## Ga–P bond cleavage in Ga(OH)2(H2O)-PH2 (a cluster model of GaP) by H3PO4 in aqueous solution, without additional explicit water molecules, etchant 1 mol L⁻¹, route in which the metal binds the incoming group first
r2SCAN-D4/SMD//B3LYP-D4 results
remark: this method missed its lab check; the metal has fewer neighbors than in many solids, so may react far more easily than its film; the metal may hold too few waters; ωB97M-V's barriers on metals are below measured ones
Gibbs free energy barrier at 25 °C (largest rise from the reactants or any preceding minimum): 44.4 kJ/mol
log10 of the pseudo-first-order Eyring rate constant per bond in s⁻¹ at 25 °C and 1 mol/L etchant: 5.0

## aqueous Si-O bond cleavage of Si(OH)F2-OH by HF plus HCl, explicit solvation by 3 extra waters, 1 molar etchant in preassociated form, associative channel
ωB97M-V/C-PCM//B3LYP-D4 results
remark: this method missed its lab check
Gibbs free energy barrier at 25 °C (largest rise from the reactants or any preceding minimum): 46.0 kJ/mol
log10 of the pseudo-first-order Eyring rate constant per bond in s⁻¹ at 25 °C and 1 mol/L preassociated etchant: 4.7

## Si–H bond of SiH(CH3)2–H, a cluster model of hydrogen-rich SiC or SiCO, cleaved by OH⁻ in water, 3 added explicit waters, c(etchant) = 1 mol/L, along the associative path
r2SCAN-D4/SMD//B3LYP-D4 results
remark: this method missed its lab check
Gibbs free energy barrier at 25 °C (largest rise from the reactants or any preceding minimum): 72.4 kJ/mol
log10 of the pseudo-first-order Eyring rate constant per bond in s⁻¹ at 25 °C and 1 mol/L etchant: 0.1

## the aqueous cleavage of the Al-N bond of AlCl2(H2O)-NHAl(OH)2(H2O) (a cluster model of AlN) by H2O2 (keeping its O-O bond), 3 further explicit waters, etchant at 1 mol/L, an alternative to the lowest path found, a path on which the metal first binds the new group
ωB97M-V/C-PCM//B3LYP-D4 results
remark: this method missed its lab check; the metal has fewer neighbors than in many solids, so may react far more easily than its film; the metal may hold too few waters; ωB97M-V's barriers on metals are below measured ones; forms with a further bridge, which can be much lower, were left out
Gibbs free energy barrier at 25 °C (largest rise from the reactants or any preceding minimum): 86.2 kJ/mol